Compound & System & Functional & Remark & Result \\
\hline
the reaction SiH2F* → SiHF* + H* on Si-terminated C49-TiSi2(021) (axes a < c < b) & - & rev-vdW-DF2 & not checked against measurements & reaction energy (each species adsorbed separately) -0.13 eV \\
the reaction SiH3OCH(CH2N(CH3)2)(CH3)* → SiH2OCH(CH2N(CH3)2)(CH3)* + H* on Ni/Si-terminated NiSi(111) & - & r2SCAN+rVV10//rev-vdW-DF2 & not checked against measurements & reaction energy (each species adsorbed separately) -1.37 eV \\
CH$_{3}$N(C)CH$_{2}$CNCH$_{3}$* → CH$_{3}$N(C)CH$_{2}$CNCH$_{2}$* + H* on Co(0001) & - & r2SCAN+rVV10//rev-vdW-DF2 & not checked against measurements; its magnetic state may differ from rev-vdW-DF2's & reaction energy (each species adsorbed separately) 0.73 eV \\
the reaction SiBr2N(CH3)2* → N(CH3)2* + SiBr2* on Si-terminated NbSi2(10-12) & - & rev-vdW-DF2 & not checked against measurements & reaction energy (each species adsorbed separately) 0.09 eV \\
bare TiN(100) & reaction MoCl5 → MoCl4* + Cl* at a full inhibitor layer of butanethiol (bound by BuSH → C4H9S* + ½ H2; 5.6 per nm²), 1.78 nm² cell & rev-vdW-DF2//r2SCAN+rVV10 & not checked against measurements; its electronic state is in doubt; other bonds change too; the inhibitors move aside, over an unknown barrier; the reference layer relaxed to a lower form & reaction energy (from the separated reactants to the adsorbed products) 0.19 eV \\
α-cristobalite SiO$_{2}$(101) with single silanols (one OH per surface Si) at 4.9 per nm² & reaction O-H* + O-HfCl3* → (O)2HfCl2* + HCl (later ligand exchange; following O-H* + HfCl4 → O-HfCl3* + HCl; the grafted Hf is bonded to one O and one OH of the surface), 1.63 nm² slab cell & HSE06-D3(BJ)//r2SCAN+rVV10 & not checked against measurements & reaction energy (to the separated products) 0.74 eV; reaction energy (to the adsorbed products, before desorption) 0.55 eV; desorption energy of the gaseous product 0.19 eV \\
Cp(ads) → cyclo[CCHCHCHCH](ads) + H(ads) on the Mo(110) surface & - & optB88-vdW//rev-vdW-DF2 & not checked against measurements & reaction energy (each species adsorbed separately) -0.29 eV \\
methylated silica glass (SiCOH) with three Si atoms for every two methyl groups (simulation cell Si$_{27}$C$_{18}$O$_{45}$H$_{54}$) & reaction Si-CH3 + H2 → Si-H + CH4 of one molecule with one Si-CH3 bond, attack on Si bonded to 3 O and 1 C, cleaving one typical 1.83 Å bond to C that carries 3 H and 1 Si, at 109°, 110° and 113° to that bond & r2SCAN+rVV10 & this method missed its lab check on reaction energies; the glass is a bond-switching model & reaction energy (from the free gas and the empty glass, with the by-product removed to the gas, negative if favourable) -0.02 eV \\
the reaction CHC* → C2* + H* on Si-terminated TaSi2(10-12) & - & RPBE//rev-vdW-DF2 & not checked against measurements & reaction energy (each species adsorbed separately) 0.87 eV \\
bare Ru(0001) & reaction [C4H7O]* + HfCp(NMe2)3 → NMe2* + [C4H7O]Hf(C5H5)(NMe2)2* (HfCp(NMe2)3 = (cyclopentadienyl)tris(dimethylamido)hafnium) at a full inhibitor layer of butanal (bound by butanal → C4H7O* + ½ H2; 3.8 per nm²), 1.57 nm² cell & optB88-vdW//r2SCAN+rVV10 & not checked against measurements; a product has no bond to the surface, and might desorb & reaction energy (from the separated reactants to the adsorbed products) -0.82 eV \\
the reaction HCOOH* → CHOH* + O* on Rh(111) & - & RPBE//rev-vdW-DF2 & not checked against measurements & reaction energy (each species adsorbed separately) 0.47 eV \\
reaction between the adsorbates Al(N(CH$_{3}$)$_{2}$) and H that leaves one Al adatom and surface-bound HN(CH$_{3}$)$_{2}$ on CoAl(110) terminated by aluminum and cobalt & - & rev-vdW-DF2 & this method puts whole depositions too far uphill & reaction energy (each species adsorbed separately) 0.98 eV \\